Simulation summary

NdIr3 (R-3m) was studied in r2SCAN meta-GGA, where its real permittivity ε′ at 633 nm equals -8.3 and its optical dielectric constant (imaginary part, 633 nm) equals 31.

Within r2SCAN meta-GGA, the Mg-Pt-Cu compound MgPt<sub>2</sub>Cu (Cmmm) is found to have a real permittivity ε′ at 633 nm of -3.6 and an optical dielectric constant (imaginary part, 633 nm) of 18.

Within r2SCAN meta-GGA, Cu2BS3 (Cc) is found to have a real permittivity ε′ at 633 nm of 2.4 and an optical dielectric constant (imaginary part, 633 nm) of 1.1.

LaPd6Pt6 (Immm) was studied in r2SCAN meta-GGA, where its real permittivity ε′ at 633 nm equals -9.4 and its optical dielectric constant (imaginary part, 633 nm) equals 20.

Within r2SCAN meta-GGA, SrAg<sub>3</sub>O<sub>4</sub> (strontium silver oxide) (Pm-3n) is found to have a real permittivity ε′ at 633 nm of 4.3 and an optical dielectric constant (imaginary part, 633 nm) of 2.7.

Within r2SCAN meta-GGA, Tb<sub>2</sub>PtAl<sub>6</sub>Si<sub>4</sub> (terbium platinum aluminum silicide) (R-3m) is found to have a real permittivity ε′ at 633 nm of 7.1 and an optical dielectric constant (imaginary part, 633 nm) of 25.

Within r2SCAN meta-GGA, Nb<sub>4</sub>SiB (P4/mcc) is found to have a real permittivity ε′ at 633 nm of 1.9 and an optical dielectric constant (imaginary part, 633 nm) of 29.

Within r2SCAN meta-GGA, the Mg-Pd-Ga compound Mg<sub>3</sub>Pd<sub>2</sub>Ga (P4/mmm) is found to have a real permittivity ε′ at 633 nm of -16 and an optical dielectric constant (imaginary part, 633 nm) of 18.

the Mg-Au-Al compound Mg<sub>6</sub>Au<sub>2</sub>Al (Immm) was studied in r2SCAN meta-GGA, where its real permittivity ε′ at 633 nm equals -26 and its optical dielectric constant (imaginary part, 633 nm) equals 18.

Within r2SCAN meta-GGA, CaLa<sub>2</sub>Pd<sub>4</sub>Ge<sub>3</sub> (calcium lanthanum palladium germanide) (P-4m2) is found to have a real permittivity ε′ at 633 nm of -0.39 and an optical dielectric constant (imaginary part, 633 nm) of 12.

Sr<sub>2</sub>MgCu<sub>3</sub>Sb<sub>4</sub> (strontium magnesium copper antimonide) (P-4m2) was studied in r2SCAN meta-GGA, where its real permittivity ε′ at 633 nm equals 12 and its optical dielectric constant (imaginary part, 633 nm) equals 8.2.

the Yb-Pb compound YbPb<sub>3</sub> (Pm-3m) was studied in r2SCAN meta-GGA, where its real permittivity ε′ at 633 nm equals -30 and its optical dielectric constant (imaginary part, 633 nm) equals 19.

Within r2SCAN meta-GGA, the La-Al compound LaAl (Pbcm) is found to have a real permittivity ε′ at 633 nm of -3.7 and an optical dielectric constant (imaginary part, 633 nm) of 27.

Within r2SCAN meta-GGA, AlZr<sub>3</sub>N<sub>2</sub> (aluminum zirconium nitride) (P6<sub>3</sub>/mmc) is found to have a real permittivity ε′ at 633 nm of -7.0 and an optical dielectric constant (imaginary part, 633 nm) of 33.

Zr6Ir5Cu (Immm) was studied in r2SCAN meta-GGA, where its real permittivity ε′ at 633 nm equals -5.7 and its optical dielectric constant (imaginary part, 633 nm) equals 15.

Within r2SCAN meta-GGA, the Sr-Ca-Pt compound Sr<sub>2</sub>Ca<sub>3</sub>Pt<sub>2</sub> (C2/m) is found to have a real permittivity ε′ at 633 nm of -5.9 and an optical dielectric constant (imaginary part, 633 nm) of 11.

Within r2SCAN meta-GGA, the Mg-Rh-Zn compound MgRhZn<sub>4</sub> (F-43m) is found to have a real permittivity ε′ at 633 nm of 11 and an optical dielectric constant (imaginary part, 633 nm) of 13.

Within r2SCAN meta-GGA, Ba3Ni4Ga2 (C2/m) is found to have a real permittivity ε′ at 633 nm of -1.7 and an optical dielectric constant (imaginary part, 633 nm) of 14.

Within r2SCAN meta-GGA, the La-Mg-Ni-Zn compound LaMgNiZn<sub>2</sub> (Imm2) is found to have a real permittivity ε′ at 633 nm of -5.4 and an optical dielectric constant (imaginary part, 633 nm) of 18.

HfVCAs (P-3m1) was studied in r2SCAN meta-GGA, where its real permittivity ε′ at 633 nm equals -0.31 and its optical dielectric constant (imaginary part, 633 nm) equals 19.

Within r2SCAN+rVV10, ZrSnSe<sub>4</sub> (zirconium tin selenide) (Pmn2<sub>1</sub>) is found to have a real permittivity ε′ at 633 nm of 7.2 and an optical dielectric constant (imaginary part, 633 nm) of 7.8.

Pd2PtAl3 (P4/mmm) was studied in r2SCAN meta-GGA, where its real permittivity ε′ at 633 nm equals -6.3 and its optical dielectric constant (imaginary part, 633 nm) equals 2.2.

ThRu<sub>2</sub>GeSi (I4mm) was studied in r2SCAN meta-GGA, where its real permittivity ε′ at 633 nm equals 10 and its optical dielectric constant (imaginary part, 633 nm) equals 16.

Within r2SCAN meta-GGA, Pd5Ga (Cmmm) is found to have a real permittivity ε′ at 633 nm of -12 and an optical dielectric constant (imaginary part, 633 nm) of 18.